According to HSE06, a monoclinic As4Au2La3(010) slab (space group C2/m) (8.4 Å film) has a near-Fermi-level density of states (DOS, window half-width ≈ 0.2 eV) of 0.224 states/eV per atom.
According to r2SCAN, Ti2Pt2CoCu3 (space group Pm) has a mean Cu–neighbor distance (12 nearest neighbors) of 2.648 Å and a mean Co–neighbor distance (12 nearest neighbors) of 2.648 Å.
At the r2SCAN level, monoclinic Pt2Y3Zn9 (space group C2/m) shows a lattice parameter along the a axis of 13.64 Å, a length of lattice vector b of 8.853 Å and a length of lattice vector c of 4.229 Å.
According to HSEsol, a trigonal Mn2Rh3Sb(10-10) slab (space group P-3m1) (11.3 Å film) has a near-Fermi-level density of states (DOS, window half-width ≈ 0.2 eV) of 0.283 states/eV per atom, an electron spin polarization in an energy window around EF of -5.72 % and a max. atomic spin moment ms of 4.420 Bohr magnetons.
In experiments on CaPb (P4/mmm), the formation enthalpy is -28.6 kcal/mol, or -0.62 eV/atom (298 K). According to PBEsol, tetragonal CaPb (space group P4/mmm) has an enthalpy of formation of -0.6 eV/atom.
At the HSE06 level, EuFe2P2 (space group I4/mmm) shows a near-Fermi-level density of states (DOS, window half-width ≈ 0.4 eV) of 0.342 states/eV per atom, an electron spin polarization in an energy window around EF of 23.34 % and a max. atomic spin moment ms of 6.883 Bohr magnetons.
At the RS-DDH level, a neutral Se vacancy (next to 1 Mg, 3 Na and 2 Zr) in monoclinic MgNa2Se4Zr (space group P2/m) (32-atom cell) shows a theoretical largest energy gap near the Fermi level of 1.364 eV and a theoretical energy gap between occupied and unoccupied states of 0.852 eV.
At the HSE06 level, O on the C site in hexagonal CN2Ta3 (space group P-6m2) (1 in 8) shows a near-Fermi-level density of states (DOS, window half-width ≈ 0.4 eV) of 0.247 states/eV per atom.